Computed values

| formula | space group | system | theory | remark | result |
|---|---|---|---|---|---|
| sphalerite-type cadmium telluride | - | Na on the Cd site neighboring Cl on the Te site, charge 0, atom: Na with 1 Cl at 2.69 Å and 3 Te at 3.03 to 3.04 Å, part of the defect | HSE06 ΔSCF on r2SCAN geometries | such values missed their lab check, which had only other elements | core-level Na 1s binding-energy shift (relative to Na on Cd's site at charge -1) 1.13 eV |
| zinc-blende ZnS | F$\bar{4}$3m | Na on the Zn site neighboring Cl on the S site, charge 0, atom: Na with 1 Cl at 2.55 Å and 3 S at 2.56 Å, part of the defect | r2SCAN ΔSCF | such values missed their lab check, which had only other elements | core-level Na 1s binding-energy shift (relative to Na on Zn's site at charge -1) 0.93 eV; initial-state part of the Na 1s shift (relative to Na on Zn's site at charge -1) 0.82 eV; final-state (screening) part of the Na 1s shift (relative to Na on Zn's site at charge -1) 0.11 eV |